{"compound": "(11-20)-oriented KNCO surface", "space_group": "R3m", "system": "thickness t = 12.5 Å", "method": "DFT-HSE06", "electron affinity [eV]": 1.0}